Simulation summary

PBE0-D3(BJ)//ωB97X-D3(BJ) gives the gas-phase dissociative electron attachment e⁻ + Hnacnac → CH3NC(CH3)CHCCH3⁻ + NHMe (parent molecule: N,N'-dimethyl-2,4-pentanediimine (enamine)) (remark: not checked against measurements) a thermochemical threshold energy at 0 K of 3.32 eV. ωB97M-V//ωB97X-D3(BJ) predicts that the gas-phase dissociative ionization e⁻ + AlMe2(CH2Ph) → AlMe(CH2Ph) + CH3⁺ + 2 e⁻ (remark: not checked against measurements) has a thermochemical threshold energy at 0 K of 13.38 eV.